formula & space group & method & result \\
\hline
Fe2CrAl & P4mm & DFT (r2SCAN) & E$_{form}$ 0.03 eV/atom \\
Ba$_5$Pt$_2$Ag & I4/mcm & DFT (r2SCAN) & average volume per atom 36.8 A^3/atom \\